Calculated properties

BaIrAs (P2_13, No. 198) / r2SCAN+rVV10 / states at Fermi level with spin-orbit coupling: 0.27 per eV per atom
Ca2LaNi8Pt (R-3m, No. 166) / DFT-r2SCAN / site moments (Ca): -0.04 μB / site moments (La): -0.07 μB / site moments (Pt): 0.04 μB
Ba2Ru2As2N (C2/m, No. 12) / DFT-r2SCAN / unscreened plasma energy of free electrons: 2.44 eV / least unscreened plasma energy over polarisations: 1.40 eV / lowest plasmon: 12.11 eV / sunlight absorbed by an opaque piece: 54 % / daylight through a 10 nm film: 37 % / width of hyperbolic range: 0.00 eV
RbVI3 (P63cm) / r2SCAN+U+rVV10 shifted to the HSE06 gap / onset of direct absorption at 1 per μm: 3.85 eV / calculated onset above band gap: 0.12 eV / onset of direct absorption at 10 per μm: 4.71 eV / direct absorption at 589 nm: 0.00 per μm / efficiency of an ideal solar cell 0.5 μm thick by direct absorption: 0.2 %
CoMn2Te4 (Fd-3m, No. 227) / DFT-r2SCAN / volume: 25.9 Å³/atom
V4O5F7 (P1, No. 1) / r2SCAN+U / mean electron effective mass: 4.00 m_e
Ta5CrFe4 (P4/mmm, No. 123) / DFT-r2SCAN / states at Fermi level with spin-orbit coupling: 0.59 per eV per atom / cohesive energy with spin-orbit coupling: 5.99 eV/atom
Cs2HgMoCl6 (R-3m) / r2SCAN+U+rVV10 / nearest neighbours (Mo–Cl): 2.47 Å / nearest neighbours (Hg–Cl): 2.81 Å / nearest neighbours (Cs–Cl): 3.68 Å